Calculated properties

Within r2SCAN on r2SCAN+rVV10 geometries, a C atom (in C2H5S; bonded to 2 H, C and S) of reacted EtSH (split into C2H5S (on C) and H (on C)) on bare diamond(100), with symmetric dimers (2×1) (0.99 nm⁻² coverage) (remark: other products may be lower) is found to have a Bader charge of C (ground state) of -0.07 e, a Bader charge of C (with the core hole, counting its charge) of -1.07 e and an adsorbate's gain of Bader electrons with the core hole (which overstates the charge transfer) of 0.27.
Within PBEsol, the band of the umbrella of CH3 bonded to C (2 modes per cell) at the reacting site before the step O-AlMe(OiPr)* + H2O → O-Al(OH)(OiPr)* + CH4 (earlier: AlMe2(OiPr) monomer binds at O-H and loses Me as CH4) on a-InGaZnO<sub>4</sub> surface at a coverage of 6.9 OH/nm² (simulation cell of 1.2 nm²) (remark: not checked against measurements; one small patch, and a learned potential made the glass; rough, from few k-points) is found to have an infrared intensity (per cell, summed over both in-plane directions) of 59 km/mol.
A Mn interstitial (Mn<sub>i</sub>) in zinc-blende Si<sub>0.5</sub>Ge<sub>0.5</sub> in #216 (an ordered alloy, charge 0, spin 3/2, about C3v symmetry, nucleus: Ge with 4 Si at 2.40 to 2.48 Å and 1 Mn at 2.77 Å, 2.77 Å from the atom with the most spin, mean of 3 alike) was studied in DD-PBE0 on HSE06 geometries (remark: the ground state is unsure; the isotropic part lacks core polarization), where its isotropic ⁷³Ge hyperfine coupling a equals -2.63 MHz and its axial ⁷³Ge hyperfine coupling b (A∥ = a + 2b) equals -0.71 MHz.
An O atom (bonded to 3 In at 2.09 to 2.24 Å) in amorphous In-Ga-Zn oxide (In:Ga:Zn = 10:1:1) (defect-free, quenched sample 5) was studied in LAK on r2SCAN geometries (remark: such values missed their lab check; a learned potential made the glass), where its quadrupole coupling C_Q of ¹⁷O equals 2.93 MHz.
The reaction Si3H8(g) → SiH(SiH3)2* + H* (dissociative adsorption; SiH(SiH3)2 goes to the Si adatom and H to the Si rest atom) at an adatom and the nearest rest atom (bare Si and bare Si) on clean Si(111)-2×2 with adatoms (1.54 nm² cell) was studied in r2SCAN+rVV10, where its zero-point correction to the activation barrier (from the adsorbed state) equals -0.07 eV, its zero-point correction to the transition-state energy (relative to the separated reactants) equals -0.07 eV, its zero-point correction to the adsorption energy before reaction equals 0.00 eV and its zero-point correction to the reaction energy (from the separated reactants to the product) equals 0.05 eV.
An O atom (neighbours Ga at 1.75 Å (which has 3 O), Zn at 1.98 Å (4 O), In at 2.25 Å (6 O); 3.41 Å from the defect) at an O vacancy (charge +2; the missing O was bonded to 2 In and 1 Ga; nearest metals Ga at 2.4 Å, In at 2.4 Å, In at 2.4 Å, Zn at 3.0 Å and In at 3.6 Å) in amorphous phase of In-Ga-Zn-O with 1:2:1 cation stoichiometry (1 eV broadening applied, energy calibrant: measured ZnO peak) was studied in r2SCAN with a full core hole (remark: such values missed their lab check; a learned potential made the glass), where its onset of the O K-edge absorption (where the cross-section reaches 0.25 Mb) equals 530.47 eV, its centroid of the O K-edge absorption (over 528 to 548 eV) equals 538.20 eV, its peak energy of the O K-edge absorption (1st of 4 peaks) equals 531.0 eV, its peak energy of the O K-edge absorption (2nd of 4 peaks) equals 534.6 eV, its peak energy of the O K-edge absorption (3rd of 4 peaks) equals 537.9 eV and its peak energy of the O K-edge absorption (4th of 4 peaks) equals 543.8 eV.
Within r2SCAN-D4//rev-vdW-DF2, solid Mn(C5H5)(C3H2F2)(CO)2 (C3H2F2 has SMILES C=C=C(F)F) (molecular crystal, SG P-1, 2 f.u./primitive cell) (remark: the same calculation in rev-vdW-DF2 missed its lab check on differences between like compounds) is found to have a static sublimation energy (no vibrations) of 87.5 kJ/mol, a sublimation enthalpy at 298 K of 82.4 kJ/mol and a D4 dispersion part of the static sublimation energy of 48.0 kJ/mol.
Within r2SCAN, an O interstitial (O<sub>i</sub>) in YAl<sub>3</sub>N<sub>4</sub> in #8 (alloy with ordered site occupancies) (remark: the spin is unsure; a lower state may be missing) is found to have a unpaired electrons (charge +2) of 2, a unpaired electrons (charge 0) of 0.0, a unpaired electrons (charge -2) of 0.0 and a local moment on the O atom (charge +2, in its PAW sphere) of 0.01 μB.
Within HSE06 on r2SCAN geometries, an O atom (neighbours Ga at 1.86 Å (which has 3 O), Ga at 1.87 Å (4 O), In at 2.18 Å (5 O); 2.92 Å from the defect) at an O vacancy with one H 2.3 Å away (charge 0; as H on metal; the missing O was bonded to 2 Ga and 1 Zn; the metals nearest to the vacant site are Ga at 1.6 Å, Zn at 2.6 Å, Ga at 2.9 Å, Zn at 3.4 Å and Ga at 3.4 Å) in amorphous phase of In-Ga-Zn-O with 2:3:1 cation stoichiometry (remark: a learned potential made the glass; this form is never the stable one in HSE06) is found to have a net s spin on the atom (in its PAW sphere) of 0.010 electrons and a net p spin on the atom (in its PAW sphere) of 0.051 electrons.
An O atom (bonded to 2 Ga; 3.34 Å from the defect) at interstitial H (charge +1; as a hydroxyl; nearest metals Ga at 2.3 Å, Zn at 2.4 Å, Zn at 2.8 Å, Ga at 3.0 Å and Ga at 3.3 Å) in amorphous Ga-Zn oxide (Ga:Zn = 5:1) was studied in LAK on r2SCAN geometries (remark: such values missed their lab check; a learned potential made the glass), where its quadrupole coupling C_Q of ¹⁷O equals 4.87 MHz.
A Ti atom (in Cl3Ti; bonded to 3 Cl, and to 2 O of the surface) of the adsorbed product of the step TiCl3* → TiCl2* + Cl* (earlier: TiCl4 dissociates at its bond to Cl) on bare, unpassivated (-111) surface of the monoclinic polymorph of HfO<sub>2</sub> (0.76 nm⁻² coverage) was studied in r2SCAN ΔSCF on r2SCAN+rVV10 geometries (remark: its lab check passed, but had no case like this; its calibration, in a metal, may not carry over; the product may have lower forms; less sure, as electrons probably drifted into a level that the hole pulls down; less sure for a transition metal in a compound), where its core-level Ti 2p3/2 binding energy (from the vacuum level of the adsorbate-free surface, calibrated to one measured line) equals 463.07 eV.
Within RPBE on r2SCAN geometries, Be incorporated on the Au sublattice (BeAu) in gold dialuminide in #225 (remark: not checked against measurements) is found to have a solution energy (against bulk Be and bulk Au) of 1.65 eV.